Simulation summary

When Mn₃LiKO₆ [No. 5] (P = 8 GPa) is calculated with PBEsol (remark: doubtful), the electron band mass is 3.33 mₑ.